First-principles data

formula  case  method  result
gas-phase reaction SiH3(NSi2H6) + NH3 → SiH2(NH2)(NSi2H6) + H2  NSi2H6: disilylamido  ωB97M-V//PBE0-D3(BJ)  reaction enthalpy at 298 K -55.1 kJ/mol; Gibbs energy of reaction at 298 K and 1 bar -50 kJ/mol; Gibbs energy of reaction at 500 K and 1 bar -47 kJ/mol; Gibbs energy of reaction at 700 K and 1 bar -45 kJ/mol
gas-phase reaction cyclo[CHCHCHCHCHCHCHCH] → cyclo[CCHCHCHCHCHCHCH] + H  -  RPBE//PBE0-D3(BJ)  reaction enthalpy at 298 K 356.2 kJ/mol